Crystal; Symmetry; Theory; Mean interband ε2 from 800 to 2500 nm
SrZn2AlGe; I4mm; DFT (r2SCAN); 20
NbRu2Cu; P4/mmm; DFT (r2SCAN); 43
Pd12AuIn3; P4/mmm; DFT (r2SCAN); 52
GdRu2P2; I4/mmm; DFT (r2SCAN); 25
Ti3CrCo2; Cmmm; DFT (r2SCAN); 30
TaNi2Ir; Cmcm; DFT (r2SCAN); 41
Sc2Cu2Bi; P4/mbm; DFT (r2SCAN); 33
copper; Fm-3m; DFT (r2SCAN); 0.01